WMoTe2Se2 (space group No. 156) was studied in r²SCAN with spin–orbit coupling, where its valence-band spin splitting Δv equals 460 meV.

Within r²SCAN with spin–orbit coupling, W2MoTe4Se2 (space group P3m1) is found to have a valence-band spin splitting Δv of 480 meV.